{"formula": "Li4GaBr5", "sg": "I4/m", "xc": "HSE06", "lowest zone-center optical phonon frequency (negative if imaginary) [cm-1]": -83.38}